crystal  space group  case  theory  remark  result
AgAlP2SeS5  P1  -  DFT (LDA)  doubtful: it includes the strain energy of another functional's geometry  formation enthalpy -0.5 eV atom⁻¹
LiBSe2  I-42d  -  DFT-PBEsol  without LO-TO splitting  highest optical phonon frequency at Γ 614 cm^-1
Nb6C  P-31m  on the lattice of Zr6C  HSEsol  -  computed Eg 0.0 eV
Ca2AlGaN2  P4mm  on the lattice of Ca2InGaN2  hybrid DFT (HSE06)  doubtful: the k-mesh, or the interpolation on it, may be too coarse  N(E) within ~0.2 eV of EF 0.109 states/eV per atom
Cs3RbK2Bi2  P3m1  -  DFT (r2SCAN)  -  lattice parameter a 6.347 Å; c-axis length 12.07 Å; density ρ 3.865 g cm⁻³; mean nearest-neighbor separation 3.825 Å
K2NbBr2I4  I4/mmm  -  vdW-DF3-opt2  -  formation enthalpy -1.3 eV atom⁻¹
LiNbO3-type ZnTiO3  R3c  +2.4% uniaxial strain along [0001]  rigid-ion Morse (force field)  -  total energy per atom referenced to zero strain 5.418 meV atom⁻¹; uniaxial tensile stress (negative in compression) 7.165 GPa
C4H8I4Sn  P-421c  at 3 GPa  DFT (LDA)  -  computed Eg 2.6 eV
GdCdGa  P63/mmc  -  SevenNet-l3i5 (machine-learned potential)  -  wavenumber of the lowest-lying optical phonon at the Brillouin zone centre (negative if imaginary) -75.01 cm^-1
RuMoN2  R-3m  -  DFT-PBEsol  -  mean atomic volume 10 Å³ per atom
RuPt3  Pm-3m  -  RPA@r2SCAN  -  formation enthalpy 0.1 eV atom⁻¹
ZnGeIn2O5  P3m1  -  SevenNet-0 (machine-learned potential)  doubtful: it includes the strain energy of another functional's geometry  formation enthalpy -1.2 eV atom⁻¹
Ru4Co3  I4/mmm  -  DFT (r2SCAN)  -  N(E) within ~0.2 eV of EF 1.087 states/eV per atom; spin polarization P close to the Fermi level -36.28 %; highest spin moment of any atom 1.999 Bohr magnetons
Ca2In6Cd  P-3m1  -  DFT (r2SCAN)  -  wavenumber of the lowest-lying optical phonon at the Brillouin zone centre (negative if imaginary) 33.12 cm^-1
Pb2Zn2SeTe3  P-4m2  -  PET-OMAD-S (machine-learned potential)  -  formation enthalpy -0.2 eV atom⁻¹
Mg6S3Se2Te  R3m  -  DFT-PBEsol  -  directionally averaged hole effective mass (harmonic mean) 0.461 m₀